| Compound | Space group | Case | Method | Result |
|---|---|---|---|---|
| AlGaZrGe (110) | I-4m2 | - | DFT-r2SCAN | surface energy per unit area 1.06 J m⁻² |
| ordered In0.5Al0.5S | C2/c | carriers: holes | HSE06 with spin-orbit coupling where it matters, averaged at 300 K, over all directions | average effective mass of holes with the HSE06 hybrid functional 0.92 mₑ |